Calculated properties

SbB4As3O16 in I-4 was studied in r²SCAN, where its computed band-gap energy equals 4.47 eV.
Ti6Ni17Ge4Si3 in Fmm2 was studied in r²SCAN, where its computed band-gap energy equals 0.00 eV.